two-step (AB) thermal ALD of W on single-crystal W(110), A = W(CH₃)₆, B = O₃, doses: 10 Pa for 2 s then 100 Pa for 10 s, with 5 s purges / a mean-field microkinetic model on r2SCAN+rVV10//rev-vdW-DF2 (worse than guessing on published processes) (remark: this model missed its lab check; the growth of metal is probably false, as such processes give oxides; the model has no sink for the precursor's carbon, so any that stays limits growth; saturation is unsure, as dense layers rebuild the surface; self-limited growth, with solid W17O47 favoured) / net W atom uptake per ALD cycle at 100 °C 2.2 atoms/nm² / net W atom uptake per ALD cycle at 200 °C 2.2 atoms/nm²